First-principles data

## Au16Cu15Mo (I4/mmm)
HSE06 results
average DOS within approximately ±0.4 eV of the Fermi level: 0.299 states/eV per atom

## La2Ni2Zn (Immm), point defect Va_La×, 30-atom cell, from the pure elements
PBEsol results
formation energy: 2.14 eV